bare TiN(100), reaction MoO2Cl2 → MoO2Cl* + Cl* at a full inhibitor layer of iodoethane (bound by EtI → C2H5* + I*; 1.7 per nm²), less one molecule per cell,, 1.78 nm² cell, gas at 10 Pa / transition-state theory on optB88-vdW//r2SCAN+rVV10 (remark: not checked against measurements; an unconfirmed saddle; its electronic state is in doubt; the product can fall back, so it assumes a further step that takes 1 s; with estimated vibrations) / log10 of the net rate per site in s⁻¹, ignoring competing reactions (250 °C) -8.9 / log10 of the net rate per site in s⁻¹, ignoring competing reactions (400 °C) -6.7 / log10 of the net rate per site in s⁻¹, ignoring competing reactions (550 °C) -5.2
amorphous HfO₂ surface bearing 6.7 OH groups per nm², reaction O-H* + MoCl5 → O-MoCl4* + HCl at a full inhibitor layer of bis(dimethylamino)dimethylsilane (bound by SiMe2(NMe2)2 + H* → SiC4H12N* + C2H7N; 1.7 per nm²), less one molecule per cell,, 10 Pa gas pressure, 1.19 nm² cell / transition-state theory on rev-vdW-DF2//r2SCAN+rVV10 (remark: not checked against measurements; an unconfirmed saddle; its electronic state is in doubt; one patch of a glass that a learned potential made; with estimated vibrations) / log10 of the net rate per site in s⁻¹, ignoring competing reactions (250 °C) 4.1 / log10 of the net rate per site in s⁻¹, ignoring competing reactions (400 °C) 4.1 / log10 of the net rate per site in s⁻¹, ignoring competing reactions (550 °C) 4.0
clean (110) surface of molybdenum, reaction [C3H4F3S]* + MoO2Cl2 → Cl* + [C3H4F3S]MoO2Cl* at a full inhibitor layer of CF3C2H4SH (bound by CF3C2H4SH → C3H4SF3* + ½ H2; 5.9 per nm²), less one molecule per cell,, 10 Pa gas pressure, 1.54 nm² cell / transition-state theory on r2SCAN+rVV10 (remark: not checked against measurements; from a constrained structure, not a true saddle; the reference layer relaxed to a lower form; the separated products may be too high; the top may be a constrained point on the way into the layer; with estimated vibrations) / log10 of the net rate per site in s⁻¹, ignoring competing reactions (250 °C) -6.5 / log10 of the net rate per site in s⁻¹, ignoring competing reactions (400 °C) -5.1 / log10 of the net rate per site in s⁻¹, ignoring competing reactions (550 °C) -4.2
clean (0001) surface of ruthenium, reaction Hf(MeCp)2Me2 → Hf(MeCp)Me2* + MeCp* (Hf(MeCp)2Me2 = dimethylbis(methylcyclopentadienyl)hafnium) at a full inhibitor layer of aniline (bound by aniline → C6H6N* + ½ H2; 1.9 per nm²), 10 Pa gas pressure, 1.57 nm² cell / transition-state theory on optB88-vdW//r2SCAN+rVV10 (remark: not checked against measurements; from a constrained structure, not a true saddle; other bonds change too; the product can fall back, so it assumes a further step that takes 1 s; with estimated vibrations) / log10 of the net rate per site in s⁻¹, ignoring competing reactions (150 °C) -17.3 / log10 of the net rate per site in s⁻¹, ignoring competing reactions (250 °C) -16.9 / log10 of the net rate per site in s⁻¹, ignoring competing reactions (350 °C) -16.6
clean c-TaN(100), distorted, reaction [C6H5N]H* + MoO2Cl2 → [C6H5N]MoO2Cl* + HCl at a full inhibitor layer of aniline (bound by aniline → C6H6N* + ½ H2; 3.9 per nm²), 10 Pa gas pressure, 1.54 nm² cell / transition-state theory on r2SCAN+rVV10 (remark: not checked against measurements; from a constrained structure, not a true saddle; its electronic state is in doubt; the adsorbed precursor is ionized, so this holds only at about one per cell; the ideal slab's distortion is peculiar to this cell; with estimated vibrations) / log10 of the net rate per site in s⁻¹, ignoring competing reactions (250 °C) -16.1 / log10 of the net rate per site in s⁻¹, ignoring competing reactions (400 °C) -12.5 / log10 of the net rate per site in s⁻¹, ignoring competing reactions (550 °C) -10.7
Si(100)-(2×1):NH₂,H (one pair per dimer, NH₂ confined to one side of the dimer row), reaction MoCl5 → MoCl5* (in which the surface's Si-Si bond parts), 10 Pa gas pressure, 1.18 nm² cell / transition-state theory on rev-vdW-DF2//r2SCAN+rVV10 (remark: this method missed its lab check on sticking probabilities; includes a rearrangement of the surface; other bonds change too; the adsorbed molecule has a nearly broken bond; the product can fall back, so it assumes a further step that takes 1 s; with estimated vibrations) / log10 of the net rate per site in s⁻¹, ignoring competing reactions (150 °C) -7.9 / log10 of the net rate per site in s⁻¹, ignoring competing reactions (250 °C) -6.6 / log10 of the net rate per site in s⁻¹, ignoring competing reactions (350 °C) -7.1 / log10 of the net rate per site in s⁻¹, ignoring competing reactions (450 °C) -8.1
OH-covered wurtzite CoO(0001) (5.7 bridging OH/nm²) as a model for the native oxide on Co, reaction C3H9OSi* + H* → C3H10OSi at a full inhibitor layer of (dimethylamino)trimethylsilane (bound by SiMe3(NMe2) + H* → SiC3H9* + C2H7N; 2.8 per nm²), cell footprint 1.40 nm² / transition-state theory on rev-vdW-DF2//r2SCAN+rVV10 (remark: r2SCAN+rVV10 missed its lab check on layers' densities and losses; the saddle may be that of another motion; this method nearly closes the oxide's gap) / log10 of the net rate per site in s⁻¹, ignoring competing reactions (150 °C) -0.5 / log10 of the net rate per site in s⁻¹, ignoring competing reactions (250 °C) 3.1 / log10 of the net rate per site in s⁻¹, ignoring competing reactions (350 °C) 5.5 / log10 of the net rate per site in s⁻¹, ignoring competing reactions (450 °C) 7.1
clean (110) surface of tungsten, reaction Si2Cl6 → Si2Cl5* + Cl* at a full inhibitor layer of butanethiol (bound by BuSH → C4H9S* + ½ H2; 6.1 per nm²), less one molecule per cell,, 10 Pa gas pressure, 1.48 nm² cell / transition-state theory on r2SCAN+rVV10 (remark: not checked against measurements; from a constrained structure, not a true saddle; other bonds change too; the inhibitors move aside, over an unknown barrier; the reference layer relaxed to a lower form; with estimated vibrations) / log10 of the net rate per site in s⁻¹, ignoring competing reactions (250 °C) -16.9 / log10 of the net rate per site in s⁻¹, ignoring competing reactions (400 °C) -13.3 / log10 of the net rate per site in s⁻¹, ignoring competing reactions (550 °C) -11.2